Computed values

With SOGGA, we obtain for the (101) surface plane of WPd5Cu4 (P4/mmm) (11.0 Å thick film) an average DOS within approximately ±0.2 eV of the Fermi level of 0.713 states/eV per atom.

With PBEsol, we obtain for YSc2PtGa3Ge2 (Amm2) an average DOS within approximately ±0.2 eV of the Fermi level of 0.464 states/eV per atom, an isotropic shear modulus μ (Hill approximation) of 46.10 GPa, a Young's modulus (Voigt–Reuss–Hill average) of 119.9 GPa, a Hill-averaged Poisson ratio of 0.301, a longitudinal wave speed c_L in a polycrystal of 4.636 km s⁻¹ and an isotropic aggregate V_S of 2.475 km s⁻¹.

Calculations on the (110) surface plane of Au3Ag7 (C2/m) (7.8 Å thick film) with PBEsol yield an average DOS within approximately ±0.2 eV of the Fermi level of 0.307 states/eV per atom.

Calculations on OsO2Cl2 (I4/mmm) with HSE06+D3(BJ) yield an average DOS within approximately ±0.2 eV of the Fermi level of 0.470 states/eV per atom, a spin polarization P close to the Fermi level of -49.89 % and a highest spin magnetic moment among all atomic sites of 0.292 Bohr magnetons.

With PBEsol, we obtain for the (11-20) surface plane of SrRhAs (P63/mmc) (4.2 Å thick film) an average DOS within approximately ±0.2 eV of the Fermi level of 0.999 states/eV per atom.

With HSE06, we obtain for Zr2CrN3 (Immm) an average DOS within approximately ±0.2 eV of the Fermi level of 0.201 states/eV per atom, a spin polarization P close to the Fermi level of -5.48 % and a highest spin magnetic moment among all atomic sites of 2.955 Bohr magnetons.

Calculations on the (10-10) surface plane of MgRh2 (P63/mmc) (8.8 Å thick film) with r2SCAN yield an average DOS within approximately ±0.2 eV of the Fermi level of 0.790 states/eV per atom.

Calculations on the (10-10) surface plane of In3Sb2 (P-3m1) (17.0 Å thick film) with MGGAC yield an average DOS within approximately ±0.2 eV of the Fermi level of 0.185 states/eV per atom.

With r2SCAN, we obtain for the (110) surface plane of Zr3Ga7 (C2/m) (7.7 Å thick film) an average DOS within approximately ±0.2 eV of the Fermi level of 0.368 states/eV per atom.

Calculations on the (10-10) surface plane of BaIrO3 (P63mc) (9.9 Å thick film) with PBEsol yield an average DOS within approximately ±0.2 eV of the Fermi level of 0.445 states/eV per atom.

With HISS, we obtain for a (110) film of Cu4Al (about 12 Å thick ({210} on the underlying cubic axes), with Ir for the outermost Cu) an average DOS within approximately ±0.2 eV of the Fermi level of 0.328 states/eV per atom.

Calculations on the (100) surface plane of Ag7Al (I4/mmm) (6.1 Å thick film) with HSE06 yield an average DOS within approximately ±0.2 eV of the Fermi level of 0.263 states/eV per atom.

With HSE06, we obtain for the (100) surface plane of NiBiTe (Pmn21) (11.9 Å thick film) an average DOS within approximately ±0.2 eV of the Fermi level of 0.446 states/eV per atom.

With HSE06, we obtain for the (010) surface plane of Sc3RhCo2Ge3 (Amm2) (22.1 Å thick film) an average DOS within approximately ±0.2 eV of the Fermi level of 0.331 states/eV per atom.

Calculations on the (100) surface plane of SrNbIr (P4/nmm) (11.3 Å thick film) with LDA yield an average DOS within approximately ±0.2 eV of the Fermi level of 1.062 states/eV per atom.

With HSE06, we obtain for the (100) surface of Nb3Ge2 (P4/mbm) (10.2 Å film) an average DOS within approximately ±0.2 eV of the Fermi level of 0.425 states/eV per atom.